Calculated properties

Compound & Space group & System & Functional & Remark & Highest Γ-point phonon frequency [cm-1] \\
\hline
Ti8Fe2ZnCd & I4/mmm & +0.75% uniaxial strain along [001] & r2SCAN & without LO-TO splitting & 342 \\